{"formula": "B2 RhAl", "sg": "Pm-3m", "xc": "r2SCAN", "remark": "without LO-TO splitting", "highest Γ-point phonon frequency [1/cm]": 290}
{"formula": "Sr2PdSn2O8", "sg": "C2/m", "xc": "r2SCAN", "remark": "without LO-TO splitting", "highest Γ-point phonon frequency [1/cm]": 609}
{"formula": "orthorhombic AlSnO(BO3)", "sg": "Pnma", "xc": "r2SCAN", "remark": "without LO-TO splitting", "highest Γ-point phonon frequency [1/cm]": 1378}
{"formula": "monoclinic Nb6C5", "xc": "r2SCAN", "remark": "without LO-TO splitting", "highest Γ-point phonon frequency [1/cm]": 695}
{"formula": "CaFeAsF", "sg": "P4/nmm", "xc": "r2SCAN", "remark": "without LO-TO splitting", "highest Γ-point phonon frequency [1/cm]": 330}
{"formula": "BaCaZnP2", "sg": "Cmc21", "xc": "r2SCAN+rVV10", "remark": "without LO-TO splitting", "highest Γ-point phonon frequency [1/cm]": 314}
{"formula": "spinel Y2CdSe4", "sg": "Fd-3m", "xc": "r2SCAN+rVV10", "remark": "without LO-TO splitting", "highest Γ-point phonon frequency [1/cm]": 238}
{"formula": "cubic Zr3Zn3C", "sg": "Fd-3m", "xc": "r2SCAN", "remark": "without LO-TO splitting", "highest Γ-point phonon frequency [1/cm]": 563}